First-principles data

r2SCAN gives Sb2TeSe2 (space group R3m) an ion-clamped dielectric constant (r²SCAN) of 25.70.